Calculated properties

| crystal | symmetry | case | method | remark | result |
|---|---|---|---|---|---|
| MgCo4Ga3 | R-3m | - | optB88-vdW | - | electronic DOS in a window of about ±0.2 eV centered on the Fermi energy 0.331 states/eV per atom |
| SiSSe | P21/c | +2% uniaxial strain along [001] | rMS-RPBEl | - | calculated band-gap energy 3.24 eV |
| MnAl2GeO6 | R3 | - | PBEsol+DMFT | - | max. long-lived d moment (PM state) 4.835 μ_B; largest equal-time local magnetic moment of any d shell 4.852 μ_B |
| Rh2NiCuAl4 | Amm2 | - | DFT (LDA) | - | electronic DOS in a window of about ±0.2 eV centered on the Fermi energy 0.383 states/eV per atom |
| Ru2Ag2Co | R3m | - | PBEsol+DMFT | - | calculated band-gap energy 0.00 eV |
| wurtzite-stannite Ag2HgSnSe4 | - | uniaxial strain ε = +2% along [001] | DFT-PBEsol | - | strain energy 1.975 meV atom⁻¹; longitudinal stress in uniaxial tension (+) or compression (−) 1.181 GPa |
| C14H4S12 | P21 | - | HSE06+D3 | - | smallest first-neighbour distance of sulfur 1.730 Å; longest S bond length in the first coordination shell 1.752 Å |
| Pb3Sn2ZnTe6 | C2/m | - | DFT-r2SCAN | doubtful | CBM effective mass 0.18 m_0 |
| BaCuO2 | Cmmm | uniaxial strain ε = +1.6% along [010] | vdW-DF-cx | - | volume per atom 15.1 Å³ per atom |
| Y2ScIrGa3Sn2 | Amm2 | - | r2SCAN+D3(BJ) | - | heat of formation -0.80 eV atom⁻¹ |
| Ti2Fe2Rh2SiAl | P-4m2 | - | PET-OMat-S (machine-learned potential) | without LO-TO splitting | highest phonon wavenumber at q = 0 (without LO–TO splitting) 410 1/cm |
| Ba3Tl2O6 | I4/mmm | - | TASK | - | calculated band-gap energy 0.00 eV |